Computed values

When the intermediate in the aqueous oxidation of the Si-H bond of Si(SiH3)2(OH)-H (a cluster model of silicon) by H2O2 with HF (3 further explicit waters, etchant at 1 mol/L, its parts already together, multistep oxidation; at this point: adduct) is calculated with B3LYP-D4/C-PCM, the Si-H bond distance (bond to the leaving group) is 1.491 Å. We ran B3LYP-D4/C-PCM on the first transition state in the aqueous cleavage of the Si-H bond of Si(SiH3)(OH)2-H (a cluster model of silicon) by HF2⁻ with NH4⁺ (3 further explicit waters, etchant at 1 mol/L, its parts already together, associative path; at this point: Si-F forms) and found that its Si-H bond distance (bond to the leaving group) is 1.480 Å, its imag. freq. (abs. value) is 78 cm^-1, its length of the forming Si–F bond is 2.488 Å and its ∠(incoming group···central atom–leaving group) is 79 degrees. We ran ωB97X-D3(BJ) on the formation of Si(CH3)3 and CH4 from SiH(CH3)3 and CH3 via gas-phase abstraction and found that its R_Si–H (reacting bond in reactant 1) is 1.49 Å, its Mayer bond order in reactant 1 of the Si–H bond involved in the reaction is 0.94 and its Hirshfeld atomic charge on silicon in reactant 1 is 0.36 e. We ran B3LYP-D4/C-PCM on the second intermediate in the aqueous cleavage of the Si-H bond of SiH(NH2)2-H (a cluster model of hydrogen-rich nitride or polysilazane) by HF2⁻ (3 further explicit waters, etchant at 1 mol/L, associative path; at this point: adduct) and found that its Si-H bond distance (bond to the leaving group) is 1.524 Å.